Calculated properties

When H interstitial near the interface of SiO2 on the (0001) and (000-1) faces of 4H-SiC, model 3 (4.7 Å into the 4H-SiC from interface 2, the C face, (000-1), of 4H-SiC against SiO2, bonded to 1 C at charge +1, bonded to 3 Si at charge -1) is calculated with HSE (remark: one site in one model; this method missed its lab check), the disproportionation energy U_eff for 2 D^q → D^(q+1) + D^(q−1), q = 0 is -1.06 eV.